Calculated properties

F6 Ga1 In1 Ni1 (space group P312, No. 149)
functional: r²SCAN+U and HSE06
ω_LO,max: 523 cm^-1

Cr3 O8 (space group C2/m, No. 12)
functional: r²SCAN+U+rVV10 and HSE06
ω_LO,max: 1092 cm^-1

Ca6 Mo1 O8 (space group I4/mmm, No. 139)
functional: r²SCAN+U and HSE06
ω_LO,max: 619 cm^-1

Na2MnP2O7 (space group P-1)
functional: r²SCAN+U and HSE06
ω_LO,max: 1245 cm^-1

half-Heusler TiIrSb
functional: r²SCAN
ω_LO,max: 264 cm^-1

La2 O9 Ti3 (space group P1̄, No. 2)
functional: r²SCAN
ω_LO,max: 871 cm^-1

Nb2 Pt1 Ru1 Sn2 (space group I4̄2d, No. 122)
functional: r²SCAN
ω_LO,max: 267 cm^-1

Ni4 O8 Sr1 (space group R3̄m, No. 166)
functional: PBEsol+U
ω_LO,max: 658 cm^-1

Bi1 Hf1 O6 Ta1 (space group P3̄1c, No. 163)
functional: r²SCAN
ω_LO,max: 676 cm^-1

Bi1 Co1 O6 Se1 (space group P3̄1c, No. 163)
functional: r²SCAN+U
ω_LO,max: 716 cm^-1

CaFe2O4-type SrSc₂O₄
functional: r²SCAN
ω_LO,max: 668 cm^-1

Sr2CoO3Cl (space group P21/m)
functional: r²SCAN+U and HSE06
ω_LO,max: 666 cm^-1

Cs1 F5 Te1 (space group Pnma, No. 62)
functional: r²SCAN
ω_LO,max: 619 cm^-1

Cs2 O12 Sr1 V4 (space group P4/mmm, No. 123)
functional: r²SCAN
ω_LO,max: 1025 cm^-1

double perovskite Eu₂MgIrO₆
functional: PBEsol+U
ω_LO,max: 654 cm^-1

Ca5 H1 P3 (space group P6₃/mcm, No. 193)
functional: r²SCAN
ω_LO,max: 738 cm^-1

Ca1 F4 Mg1 (space group C2/c, No. 15)
functional: r²SCAN
ω_LO,max: 584 cm^-1

Cu1 Sc1 Se3 Sr1 (space group P2₁/m, No. 11)
functional: r²SCAN
ω_LO,max: 283 cm^-1

F6 In1 Rh1 (space group R3̄, No. 148)
functional: r²SCAN
ω_LO,max: 624 cm^-1

BaSnF6 (space group Fm-3m)
functional: r²SCAN
remark: has imaginary modes
ω_LO,max: 607 cm^-1

Al10 Ba3 O20 Pd1 (space group C2/m, No. 12)
functional: r²SCAN
ω_LO,max: 986 cm^-1

CaMg(PO4)F (space group C2/c)
functional: r²SCAN
ω_LO,max: 1117 cm^-1

Al2CO (space group P-4m2)
functional: r²SCAN
ω_LO,max: 956 cm^-1

Ga2 Sn1 Te1 (space group I4̄2d, No. 122)
functional: r²SCAN and r²SCAN+rVV10
ω_LO,max: 247 cm^-1